First-principles data

Tm<sub>2</sub>O<sub>2</sub>S(0001) [P-3m1] with a RuO<sub>2</sub>(100) [P4<sub>2</sub>/mnm] overlayer was studied in r²SCAN+rVV10, where its d<sub>min</sub> (film–substrate) equals 1.97 Å and its dipole potential step across the interface equals 1.04 eV. Within r²SCAN+rVV10, P-3m1 CaI2(0001) on P-4m2 Si3Ge(110) [diamond structure (100)] is found to have a d<sub>min</sub> (film–substrate) of 2.84 Å and a dipole potential step across the interface of -0.568 eV. Within r²SCAN+rVV10, KH(100) [Fm-3m] with a PtSb(10-10) [P6<sub>3</sub>/mmc] overlayer is found to have a d<sub>min</sub> (film–substrate) of 1.87 Å and a dipole potential step across the interface of 1.90 eV. I-4 ZnIn2Se4(100) on F-43m InP(100) was studied in r²SCAN+rVV10, where its d<sub>min</sub> (film–substrate) equals 2.29 Å and its dipole potential step across the interface equals 0.987 eV. Within r²SCAN+rVV10, ZnS(110) [F-43m] with a Ti<sub>2</sub>AlN(0001) [P6<sub>3</sub>/mmc] overlayer is found to have a d<sub>min</sub> (film–substrate) of 2.42 Å and a dipole potential step across the interface of 0.826 eV. Within r²SCAN+rVV10, GaN(0001)A [P6<sub>3</sub>mc] with a Nb<sub>2</sub>GaC(0001) [P6<sub>3</sub>/mmc] overlayer, fit 2 is found to have a d<sub>min</sub> (film–substrate) of 2.07 Å and a dipole potential step across the interface of -0.760 eV. Within r²SCAN+rVV10, C(110) [Fd-3m] with a Pt<sub>3</sub>Te<sub>4</sub>(0001) [R-3m] overlayer is found to have a d<sub>min</sub> (film–substrate) of 2.32 Å. MoSe<sub>2</sub>(0001) [P6<sub>3</sub>/mmc] with a Pt(111) [Fm-3m] overlayer was studied in r²SCAN+rVV10, where its d<sub>min</sub> (film–substrate) equals 2.56 Å and its dipole potential step across the interface equals 0.972 eV. SnO<sub>2</sub>(100) [P4<sub>2</sub>/mnm] with a MgCu<sub>2</sub>(100) [Fd-3m] overlayer was studied in r²SCAN+rVV10, where its d<sub>min</sub> (film–substrate) equals 1.91 Å and its dipole potential step across the interface equals -2.34 eV. C(110) [Fd-3m] with a SrF<sub>2</sub>(110) [Fm-3m] overlayer, fit 2 was studied in r²SCAN+rVV10, where its d<sub>min</sub> (film–substrate) equals 2.98 Å. Within r²SCAN+rVV10, Pm-3m PrCd(110) on Fm-3m CaF2(110) is found to have a d<sub>min</sub> (film–substrate) of 2.54 Å and a dipole potential step across the interface of 2.35 eV. Within r²SCAN+rVV10, SnTe(110) [Fm-3m] with a V(110) [Im-3m] overlayer is found to have a d<sub>min</sub> (film–substrate) of 2.62 Å and a dipole potential step across the interface of 0.563 eV. I4/mmm In(001) on Fm-3m RbI(100) was studied in r²SCAN+rVV10, where its d<sub>min</sub> (film–substrate) equals 3.39 Å and its dipole potential step across the interface equals 0.595 eV. Within r²SCAN+rVV10, Fm-3m TaN(100) on Pm-3m RbCaF3(100) is found to have a d<sub>min</sub> (film–substrate) of 2.27 Å and a dipole potential step across the interface of 2.90 eV. Within r²SCAN+rVV10, ZnS(110) [F-43m] with an YH<sub>2</sub>(110) [Fm-3m] overlayer is found to have a d<sub>min</sub> (film–substrate) of 2.71 Å and a dipole potential step across the interface of -2.55 eV. Within r²SCAN+rVV10, P63/mmc Co(10-11) on R-3 MgTiO3(0001), fit 2 is found to have a d<sub>min</sub> (film–substrate) of 2.15 Å and a dipole potential step across the interface of 2.15 eV. Within r²SCAN+rVV10, Fm-3m BaSe(100) on Pn-3m SiC2N4(100) is found to have a d<sub>min</sub> (film–substrate) of 2.31 Å. 4H SiC(0001)B with a TaB<sub>2</sub>(0001) [P6/mmm] overlayer, fit 2 was studied in r²SCAN+rVV10, where its d<sub>min</sub> (film–substrate) equals 2.35 Å and its dipole potential step across the interface equals -0.292 eV. Within r²SCAN+rVV10, P63/mmc Mg(10-10) on P63mc GaN(10-10) is found to have a d<sub>min</sub> (film–substrate) of 2.01 Å and a dipole potential step across the interface of -1.22 eV. Within r²SCAN+rVV10, ZnSe(100) [F-43m] with an YP(100) [Fm-3m] overlayer is found to have a d<sub>min</sub> (film–substrate) of 2.40 Å and a dipole potential step across the interface of -0.878 eV. Within r²SCAN+rVV10, Fm-3m Au(111) on Pnma CaTiO3(100) is found to have a d<sub>min</sub> (film–substrate) of 2.30 Å and a dipole potential step across the interface of 0.803 eV. Fm-3m Pt(100) on Pm-3m SrTiO3(100), fit 4 was studied in r²SCAN+rVV10, where its d<sub>min</sub> (film–substrate) equals 2.07 Å and its dipole potential step across the interface equals 1.13 eV. La<sub>2</sub>O<sub>3</sub>(0001) [P-3m1] with an YNi<sub>2</sub>(111) [Fd-3m] overlayer was studied in r²SCAN+rVV10, where its d<sub>min</sub> (film–substrate) equals 1.97 Å and its dipole potential step across the interface equals 1.30 eV. Within r²SCAN+rVV10, Cu<sub>2</sub>CdSnTe<sub>4</sub>(001) [I-42m] with a Ni<sub>2</sub>In<sub>3</sub>(01-11) [P-3m1] overlayer is found to have a d<sub>min</sub> (film–substrate) of 2.37 Å and a dipole potential step across the interface of -0.307 eV. Within r²SCAN+rVV10, Fm-3m Al(100) on I4/mmm Ba2SnO4(001), fit 2 is found to have a d<sub>min</sub> (film–substrate) of 1.88 Å and a dipole potential step across the interface of 4.04 eV. Within r²SCAN+rVV10, BAs(100) [F-43m] with a Ti<sub>5</sub>Si<sub>4</sub>(001) [P4<sub>1</sub>2<sub>1</sub>2] overlayer is found to have a d<sub>min</sub> (film–substrate) of 2.08 Å and a dipole potential step across the interface of -0.981 eV. Within r²SCAN+rVV10, RbTmS<sub>2</sub>(0001) [R-3m] with a Mo<sub>3</sub>Te<sub>4</sub>(01-12) [R-3] overlayer is found to have a d<sub>min</sub> (film–substrate) of 3.49 Å and a dipole potential step across the interface of 3.49 eV. Within r²SCAN+rVV10, AlN(11-20) [P6<sub>3</sub>mc] with a Sb(0001) [R-3m] overlayer is found to have a d<sub>min</sub> (film–substrate) of 2.21 Å and a dipole potential step across the interface of -0.00804 eV. Within r²SCAN+rVV10, P4/mmm MnIr(112) on Fm-3m LiBr(110) is found to have a d<sub>min</sub> (film–substrate) of 2.59 Å and a dipole potential step across the interface of -0.0860 eV. Within r²SCAN+rVV10, LiNbO<sub>2</sub>(0001) [P6<sub>3</sub>/mmc] with a Pt(111) [Fm-3m] overlayer is found to have a d<sub>min</sub> (film–substrate) of 2.73 Å and a dipole potential step across the interface of 4.04 eV. Within r²SCAN+rVV10, I4/mcm Hf2Si(101) on F-43m ZnS(110) is found to have a d<sub>min</sub> (film–substrate) of 2.42 Å and a dipole potential step across the interface of -1.23 eV. Within r²SCAN+rVV10, Na<sub>2</sub>Te(110) [Fm-3m] with an Ag<sub>2</sub>F(01-11) [P-3m1] overlayer is found to have a d<sub>min</sub> (film–substrate) of 2.15 Å and a dipole potential step across the interface of 1.01 eV.